{"formula": "cubic tantalum monocarbide", "case": "spin-orbit: if heavy", "experimental value": "resistivity = 30 μΩ cm (NaCl type)", "xc": "the Boltzmann equation for a metal (on r²SCAN's electron-phonon coupling, with PBEsol's spin-orbit correction)", "phonon-limited electrical resistivity at room temperature [μΩ cm]": 19.99, "ρ_ph(300 K) along the best-conducting direction (r2SCAN, SOC-corrected where applicable) [μΩ cm]": 19.99, "maximum-to-minimum directional resistivity ratio from r2SCAN with any spin-orbit coupling correction": 1.00, "electron mean free path λ at room temperature (r2SCAN, with any SOC correction) [nm]": 3.6, "Drude relaxation time at room temperature (r2SCAN, with any spin-orbit correction) [fs]": 3.5, "electrical resistivity of a square nanowire 8 nm wide at room temperature (r2SCAN, with any SOC correction) [μΩ cm]": 24.6}
{"formula": "CsSbTeO6", "sg": "Imma", "xc": "r²SCAN", "magnetic moment per atom [μB per atom]": 0.00}
{"formula": "HgAs2", "sg": "P-3m1", "xc": "r²SCAN", "shear modulus G [GPa]": 10, "Young's modulus of elasticity [GPa]": 27}
{"formula": "HgGaAlSiAs4", "sg": "I-4", "case": "temperature: 300, grain: 50", "xc": "Boltzmann equation in the hybrid HSE06", "mode-averaged relative phonon linewidth ⟨Γ/ω⟩ (HSE06 + BTE, 300 K) [%]": 0.77, "off-diagonal share of the lattice thermal conductivity at room temperature in an HSE06 BTE calculation [%]": 0.86}